MACE-MPA-0 (machine-learned potential) run on monoclinic KAlTi2O6 (space group C2/c) finished: shear modulus (Hill average) = 30.24 GPa, Young's modulus (Hill average) = 79.05 GPa, Poisson's ratio (Hill average) = 0.307, longitudinal speed of sound in a polycrystal = 6.236 km/s, transverse speed of sound in a polycrystal = 3.291 km/s, elastic Debye temperature = 440.9 K
PET-MAD-S 1.6 (machine-learned potential) run on monoclinic In4Al4N2As3P3 (space group Cm) finished: shear modulus (Hill average) = 37.35 GPa, Young's modulus (Hill average) = 96.46 GPa, highest zone-centre vibration of the computed cell = 571.6 cm⁻¹, energy of mixing from In2Al2NAs3 and In2Al2NP3 in the Amm2 structure = 6.788 meV/atom, Poisson's ratio (Hill average) = 0.291, Vickers hardness (empirical estimate) = 5.639 GPa